First-principles data

Calculations on the reaction MoOBr4* → MoBr4* + O* on Si-terminated hexagonal MoSi2(10-11) with r²SCAN+rVV10//rev-vdW-DF2 (remark: the same calculation in rev-vdW-DF2 missed its lab check; the surface itself rearranges; only an estimate, as no saddle converged; further bonds break past the saddle) yield an activation barrier from the adsorbed reactant of 0.58 eV.
With LDA on r²SCAN+rVV10 geometries, we obtain for Y_Al at the 180° (21-30) domain wall in wurtzite AlN (IDB* inversion domain boundary, kinks every 2½ unit cells, wall step by motion of these kinks, defect charge 0, 1 defect per 82 Å² of wall) (remark: not checked against measurements) a binding energy to the wall (positive if they attract) of 0.092 eV and a size of its energy difference between the two domains of 0.000 eV.
With PBEsol on rescaled r²SCAN geometries, we obtain for a free-standing 1.02 nm thick (100) film of Al3Sc (Pm-3m) (5 atomic layers, both faces Al-terminated, with 6 N atoms/nm² adsorbed in an ordered layer on the top face, 300 K, current along [010]) (remark: not checked against measurements) a ballistic conductance per width (Fermi level shifted by -0.2 eV) of 7.38 G₀/nm, a ballistic conductance per width (Fermi level shifted by -0.1 eV) of 6.95 G₀/nm, a ballistic conductance per width (Fermi level shifted by +0.1 eV) of 5.28 G₀/nm and a ballistic conductance per width (Fermi level shifted by +0.2 eV) of 5.00 G₀/nm.
With DFT-r2SCAN, we obtain for an O atom (bonded to 3 Ga; 2.64 Å from the defect) at interstitial H (charge +1; as a hydroxyl; nearest metals Ga at 2.3 Å, In at 2.5 Å, In at 2.5 Å, Ga at 2.7 Å and Ga at 2.9 Å) in amorphous indium-gallium oxide (1:2 In:Ga) (remark: such values missed their lab check; a learned potential made the glass) a quadrupole coupling C_Q of ¹⁷O of 5.13 MHz and a field-gradient asymmetry η of 0.50.
Calculations on the reaction PH3(g) → PH2* + H* (dissociative adsorption) at two atoms of one trimer (bare As and bare As) on clean (2×2)-reconstructed GaAs(111)B surface (cell cross-section 1.66 nm² parallel to the surface) with HSE06-D3(BJ)//r²SCAN+rVV10 (remark: not checked against measurements) yield an adsorption energy before reaction (negative if bound) of -0.39 eV and a reaction energy (from the separated reactants to the product) of -0.21 eV.
With HSE06 (partly with r²SCAN force constants) + T-matrix and Boltzmann transport, we obtain for F on C's site in 3C-SiC (F-43m) (charge +3, no free-carrier scattering, 1e20 defects/cm³, 300 K, relaxation-time approximation) (remark: the same calculation in r2SCAN missed its lab check on dopants that give free carriers; the defect's scattering is probably a little low; rough, as a distortion around the defect is nearly unstable) a phonon frequency (below which 50% of the heat is carried) of 4.2 THz and a phonon mean free path (below which 50% of the heat is carried) of 290 nm.
Calculations on wurtzite AlN with Dy on 8.33% of the cation sites (stress-free, one quasi-random Al44Dy4N48 cell, single domain) with DFT (LDA) (remark: the same calculation in r2SCAN+rVV10 missed its lab check) yield a piezoelectric constant d33 of 8.3 pm/V, a piezoelectric constant d31 of -3.5 pm/V, a piezoelectric constant d15 of -3.6 pm/V and a piezoelectric constant d33,f of a clamped film (along c) of 5.69 pm/V.
Calculations on La-doped zinc-blende GaN (16.7% of cations replaced) (stress-free, Ga40La8N48 SQS supercell, one configuration) with DFT-r2SCAN (remark: not checked against measurements) yield an energy relative to the wurtzite phase of 39.8 meV per formula unit.